First-principles data

* AlN (space group P63mc) with 1.39% C occupancy of the Al sites (6.7×10²⁰ C atoms per cm³), neutral-dopant supercell, cell held at the pristine r2SCAN lattice, mirror-only site symmetry, spin-orbit coupling omitted: r2SCAN meta-GGA (remark: not checked against measurements; another form is close in energy, and other methods may prefer it) theoretical mean energy of the second-lowest majority-spin in-gap impurity band relative to the VBM 2.63 eV, theoretical bottom of the second-lowest majority-spin impurity band in the gap above the valence band edge 2.61 eV, theoretical top of the second-lowest majority-spin impurity band in the band gap, measured from the valence-band maximum 2.64 eV, fractional occupancy of the second-lowest impurity band in the band gap, majority spin 100 %, fraction on the carbon atom of the second-lowest majority-spin impurity band in the gap 50 %, projection of the second-lowest majority-spin in-gap impurity band onto the atoms adjacent to C 24 %